Within harmonic transition-state theory on r2SCAN+rVV10//rev-vdW-DF2, SiCl3CH2CHCH2* → SiCl2CH2CHCH2* + Cl* on Co/Si-terminated CoSi2(110) (remark: the same calculation in rev-vdW-DF2 missed its lab check on barriers) is found to have a base-10 logarithm of the forward reaction rate constant in s⁻¹ at 200 °C of 5.7, a base-10 logarithm of the forward reaction rate constant in s⁻¹ at 300 °C of 6.8, a base-10 logarithm of the forward reaction rate constant in s⁻¹ at 400 °C of 7.6, a log10(k_rev/s⁻¹) at 300 °C, per site at unit coverages of -2.6 and a log10 of the reactive sticking probability at 300 °C of 0.0. One Ne atom in Ta2O5 glass was studied in rev-vdW-DF2 on r2SCAN+rVV10 geometries (remark: not checked against measurements; a learned potential made the glass; in some cells the top is approximate, as no saddle converged, or the barrier is only a lower bound for its path), where its median Ea for permeation (highest transition state on the easiest route through the glass vs. the free gas, n = 5 cells) equals 1.58 eV and its median Ea for diffusion (highest transition state on the easiest route through the glass vs. the most stable site, n = 5 cells) equals 1.58 eV. the substitutionally Mn-doped Σ5 (210)[001] symmetric tilt GB in fcc Cu (manganese at an areal density of one atom per 0.14 nm² of interface, tensile loading normal to the interface at 0 K, no transverse strain allowed, 30-site bicrystal with a minimum width of 3.6 Å and interfaces 12 Å apart) was studied in r²SCAN, where its average of the two in-plane normal stresses at the normal-stress maximum, tension positive equals 11.5 GPa and its τb at peak σn equals 0.0 GPa. Be migration by the vacancy mechanism in Ta (space group Im-3m) (on Ta's site, paired with a vacancy of Ta) was studied in PBEsol on r2SCAN geometries (remark: not checked against measurements), where its 3D migration barrier equals 0.92 eV, its energy of the highest solute–vacancy exchange transition state above the lowest-energy solute–vacancy pair equals 0.83 eV and its solute–vacancy binding energy (positive = attractive) equals 0.48 eV. the reaction SiHCl3* → SiHCl2* + Cl* on Si-terminated IrSi(011) (axes b < a < c) precovered with 5.1 F per nm² (1.57 nm² cell) was studied in harmonic transition-state theory on rev-vdW-DF2 (remark: this method missed its lab check on clean surfaces' barriers; the saddle has no imaginary mode on a rigid slab; the saddle is mainly another motion than the bond's breaking), where its base-10 logarithm of the forward reaction rate constant in s⁻¹ at 200 °C equals 1.2, its base-10 logarithm of the forward reaction rate constant in s⁻¹ at 300 °C equals 3.0, its base-10 logarithm of the forward reaction rate constant in s⁻¹ at 400 °C equals 4.2, its log10(k_rev/s⁻¹) at 300 °C, per site at unit coverages equals -1.0 and its log10 γ (reaction probability per gas-phase collision with the surface, no blocking by the layer, 300 °C) equals -9.5. An O atom (bonded to 2 In and 1 Ga; 3.87 Å from the defect) at an O vacancy (charge 0; the missing O was bonded to 4 In; nearest metals In at 1.7 Å, In at 1.9 Å, In at 2.3 Å, In at 2.4 Å and Ga at 3.5 Å) in indium gallium oxide (amorphous, 2 In per 1 Ga) was studied in r²SCAN (remark: such values missed their lab check; a learned potential made the glass; it may ionize in a larger cell), where its ¹⁷O C_Q equals 5.56 MHz and its EFG asymmetry parameter η equals 0.46. Within HSE06 on r2SCAN geometries, an O atom (bonded to 2 Ga and 1 Zn at 1.80 to 2.07 Å) in gallium zinc oxide (amorphous, 2 Ga per 1 Zn) (non-defective cell, melt-quench realization 4) (remark: such values missed their lab check; a learned potential made the glass) is found to have a ¹⁷O C_Q of 4.40 MHz. Within r2SCAN+rVV10, the band of the symmetric C-H stretch of CH3 bonded to Si (3 modes per cell) at the reacting site after the step Ge-H* + SiMe3(NMe2) → Ge-SiMe3* + HNMe2 on Ge(111) with each topmost Ge atom capped by a single H (1.2 nm² supercell) (remark: the product may have lower forms) is found to have an intensity-weighted band center in the harmonic approximation of 3005 cm⁻¹, an anharmonic vibrational frequency in the Morse approximation of 2877 cm⁻¹ and a harmonic frequency with H replaced by D of 2159 cm⁻¹.